| compound | symmetry | system | theory | remark | result |
|---|---|---|---|---|---|
| GaSb | F-43m | in shear on (111) along [11-2], other stresses relaxed | HSE06 on r²SCAN geometries | the same calculation in r2SCAN missed its lab check; a rough estimate, from a coarse k-mesh | theoretical strength in shear τ_th (estimated at the strain of the r²SCAN stress peak) 4.42 GPa |
| zinc-blende InP | F-43m | N on P's site next to a vacancy of In, charge -2, spin 1/2, about Cs symmetry, nucleus: P with 4 In at 2.56 to 2.58 Å, 4.04 Å from the atom with the most spin | PBEsol on HSE06 geometries | the isotropic part lacks core polarization; in a test radical the isotropic part was over 25% off the all-electron value | ³¹P isotropic hyperfine interaction a_iso 29.5 MHz; ³¹P anisotropic hyperfine coupling constant b (A∥ = a + 2b) 16.9 MHz |
| single Al adatom on 3% biaxially tensile-strained Pt(111) | - | - | DFT (PBEsol) | not checked against measurements | E_d (hopping, easiest direction) 0.275 eV; barrier for replacement of a surface-layer atom by the adatom (exchange process) 0.708 eV |
| initially bare ZrN(100), after adsorbing 28.6 F per nm² | - | reaction HF(g) → F(surface) + 1/2 H2(g), 0.84 nm² cell | RPBE//r²SCAN+rVV10 | not checked against measurements; a rebuilt layer, which a real surface needn't reach; its electronic state is in doubt; the slab may be too thin | mean energy of reaction for building up this coverage from zero -1.15 eV |
| SiI2CH2CHCH2* → CH2CHCH2* + SiI2* step on the Ni/Si-terminated NiSi(010) slab (bulk axes ordered b < a < c) | - | - | harmonic transition-state theory on optB88-vdW//rev-vdW-DF2 | the same calculation in rev-vdW-DF2 missed its lab check on barriers; further bonds break past the saddle | log10 of the forward rate coefficient in s⁻¹ at 200 °C -1.6; log10 of the forward rate coefficient in s⁻¹ at 300 °C 1.2; log10 of the forward rate coefficient in s⁻¹ at 400 °C 3.1; log₁₀(k_−1/s⁻¹), reverse step, per site with θ = 1 for each reacting adsorbate, T = 300 °C 1.3 |
| Ru | P63/mmc | cleavage through a sheet of Al on Ru sites in the (0001) plane, 7.9 Al per nm² or 1 per 2 primitive cells of the plane, neutral cell, cut between atomic planes 2.13 Å apart | PBEsol on rescaled r²SCAN geometries | not checked against measurements; may be of another magnetic state | relaxed work of separation W_sep (both surfaces combined) 4.99 J m⁻² |
| reaction H2* + Cl* → HCl* + H* on Al-terminated Al3Ti(110) precovered with 11.4 Cl per nm² | - | 1.4 nm² cell | rev-vdW-DF2 | not checked against measurements; the surface itself rearranges; an adsorbed state may be short-lived; the layer rearranges into a lower form than its reference; the layer has a lower arrangement that the search missed; may include a further rebuilding of the surface | energy of reaction with all species adsorbed separately 0.24 eV |
| Al(CH3)2ClI* → Al(CH3)2I* + Cl* on D0₂₃-ZrAl3(110), Al-terminated | - | - | rev-vdW-DF2 | this method missed its lab check | activation barrier relative to the adsorbed reactant 0.56 eV |
| monoclinic HfO2 | - | nearest-neighbor F_O–In_Hf pair, charge -1, spin 1/2, on the O site with 3 Hf at a mean 2.08 Å, about C1 symmetry, nucleus: In with 6 O at 2.16 to 2.41 Å and 1 F at 2.28 Å, part of the defect and with the most spin | r²SCAN on HSE06 geometries | this charge is never the stable one; the sign means little, as η is near 1 | quadrupolar coupling constant C_Q of ¹¹⁵In -95.9 MHz |
| rutile SnO2 | P42/mnm | Ga on Sn's site, net spin 1 μB at charge 0 and 0 μB at charge -1 | HISS | such values missed their lab check | structural relaxation energy of the q = 0 state from the atomic positions of the q = -1 state 1.39 eV; Huang–Rhys factor S for relaxation in charge state 0 from the geometry of charge state -1 43; ħΩ (charge 0, 0/-1 configuration coordinate) 28 meV; structural relaxation energy of the q = -1 state from the atomic positions of the q = 0 state 1.45 eV; Huang–Rhys factor S for relaxation in charge state -1 from the geometry of charge state 0 42; ħΩ (charge -1, 0/-1 configuration coordinate) 31 meV |
| 3C-CSi | F-43m | Cu_Si center, 3C polytype, charge -1, spin 1, about C3v symmetry, nucleus: Si with 4 C at 1.86 to 1.90 Å, 3.06 Å from the atom with the most spin, mean of 6 alike | r²SCAN on HSE06 geometries | the isotropic part lacks core polarization | ²⁹Si isotropic hf coupling (A_xx + A_yy + A_zz)/3 4.85 MHz; ²⁹Si dipolar hyperfine coupling T (A∥ = a_iso + 2T) -0.56 MHz |
| substitutional N on the Si site with added H near the HfO2/Si(001) interface | - | 2.1 Å into the Si from interface 1, the upper (001) face of Si against HfO2 | hybrid DFT (HSE06) | one site in one model | integrated spin density in charge state 0 0.00 μ_B |
| Co(acac)3 adsorbed on Si-terminated CoSi2(111) precovered with 16.1 Si per nm² | - | 1.49 nm² cell, acac: acetylacetonate | optB88-vdW//rev-vdW-DF2 | the same calculation in rev-vdW-DF2 missed its lab check on clean surfaces | chemisorption or physisorption energy (negative if bound) -1.95 eV |
| Mn occupying a Ni site at the coincidence-site-lattice Σ7 (321)[-111] symmetric tilt boundary in CsCl-type NiAl | - | substituting on the most compressed Ni site, one solute atom per 0.92 nm² | DFT (r2SCAN) | not checked against measurements | solute segregation energy, referenced to a substitutional site in bulk NiAl (negative values favour segregation) 0.24 eV |
| Ge3N4 | P6_3/m | β-Si3N4-type structure, in tension along [2-1-10], other stresses relaxed | DFT (r2SCAN) | - | stiffness of the softest long-wavelength acoustic mode at a tensile strain of 17.5% 36.4 GPa |
| Ta-O bond breaking by acid hydrolysis (H3O⁺, aqueous) in the TaO(OH)2-OTaO(OH)2 cluster model of Ta2O5 | - | 3 further explicit waters, etchant at 1 mol/L, hydrolysis | ωB97M-V/SMD//B3LYP-D4 | this method missed its lab check; includes the metal's uptake of water; the metal may hold too few waters; forms with a further bridge, which can be much lower, were left out | electronic energy of the pre-reaction complex with respect to the separated reactants -175.8 kJ mol⁻¹; transition-state electronic energy for Ta–O bond cleavage relative to separated reactants -108.1 kJ mol⁻¹; electronic energy ΔE of the product complex referenced to the free reactants -119.4 kJ mol⁻¹ |